Q: What does DFT (r2SCAN) give for the (11-20) surface plane of trigonal RbMgIrCl6 (rubidium magnesium iridium chloride) (space group P312, no. 149) (slab thickness = 12.5 Å)?
A: The surface energy per unit area is 0.41 J m-2.

Task: estimate the MACE-MPA-0 (machine-learned potential) result for the (101) surface plane of tetragonal Pt4GaSn intermetallic (space group P4/mmm, no. 123) (slab thickness = 10.2 Å).
Answer: surface energy per unit area 1.28 J m-2

Q: What does DFT-PBEsol give for the (100) surface plane of tetragonal Ni7GaAs2 (nickel gallium arsenide) (space group I4/mmm, no. 139) (slab thickness = 7.2 Å) (remark: doubtful: the cells may differ in a second way, such as a distortion that only some of them made, so their differences needn't come from the stated change)?
A: The surface energy per unit area is 1.61 J m-2.

Q: What does DFT-PBEsol give for the (010) surface plane of orthorhombic La2In intermetallic (space group Pnma, no. 62) (slab thickness = 11.1 Å)?
A: The surface energy per unit area is 0.84 J m-2.

Q: What does MACE-MPA-0 (machine-learned potential) give for tetragonal TaCaNO2(100) surface (space group I4/mcm, no. 140) (slab thickness = 8.1 Å)?
A: The surface energy per unit area is 1.03 J m-2.

Q: What does MACE-MPA-0+D3(BJ) (machine-learned potential) give for the (100) surface of Mg2CdS2Se (space group Cmc21) (18.5 Å film)?
A: The surface energy per unit area is 0.71 J m-2.

Task: estimate the DFT-PBEsol result for L10 PtV(110) surface (slab thickness = 13.2 Å).
Answer: surface energy per unit area 2.99 J m-2

Task: estimate the r2SCAN+D3(BJ) result for the (100) surface plane of tetragonal ZrPt7Ge2 (zirconium platinum germanide) (space group I4/mmm, no. 139) (slab thickness = 4.0 Å).
Answer: surface energy per unit area 2.25 J m-2

Q: What does optPBE-vdW give for the (110) surface plane of monoclinic VPt4Pd2 intermetallic (space group C2/m, no. 12) (slab thickness = 7.0 Å) (remark: doubtful: it includes the strain energy of another functional's geometry)?
A: The surface energy per unit area is 1.80 J m-2.

Task: estimate the hybrid DFT (HSE06) result for tetragonal Pt2CaGeSi(100) surface (space group P4/nmm, no. 129) (slab thickness = 6.4 Å) (remark: doubtful: it includes the strain energy of another functional's geometry).
Answer: surface energy per unit area 1.01 J m-2

Q: What does TM give for half-Heusler RuZrSb(110) surface (slab thickness = 11.1 Å) (remark: doubtful: it includes the strain energy of another functional's geometry)?
A: The surface energy per unit area is 1.67 J m-2.

Task: estimate the HISS result for monoclinic Sc5GeTe5(100) surface (space group C2/m, no. 12) (slab thickness = 6.0 Å) (remark: doubtful: it includes the strain energy of another functional's geometry).
Answer: surface energy per unit area 1.06 J m-2

Q: What does TM give for the (100) surface plane of tetragonal MgIrGe (magnesium iridium germanide) (space group P4/nmm, no. 129) (slab thickness = 8.2 Å) (remark: doubtful: it includes the strain energy of another functional's geometry)?
A: The surface energy per unit area is 1.63 J m-2.

Q: What does r2SCAN+SOC give for the (10-11) surface plane of hexagonal SrZn2 intermetallic (space group P6/mmm, no. 191) (slab thickness = 14.2 Å) (remark: doubtful: it includes the strain energy of another functional's geometry)?
A: The surface energy per unit area is 0.66 J m-2.

Task: estimate the DFT (r2SCAN) result for the (11-20) surface of RbK2Bi (space group P-6m2) (15.4 Å film).
Answer: surface energy per unit area 0.27 J m-2

Task: estimate the DFT-PBEsol result for the (11-20) surface plane of trigonal Pb2CdTe3 (lead cadmium telluride) (space group P-3m1, no. 164) (slab thickness = 11.1 Å).
Answer: surface energy per unit area 0.36 J m-2